Simulation summary

Compound	Space group	Functional	Absorption of a small sphere in water (400 to 700 nm) [μm²/μm³]	Absorption of a small sphere in water (700 to 1350 nm) [μm²/μm³]
Ni2Ga2Si	P-3m1	r²SCAN	14	6.8
Hf4NbAl3	P4/mmm	r²SCAN	10	3.0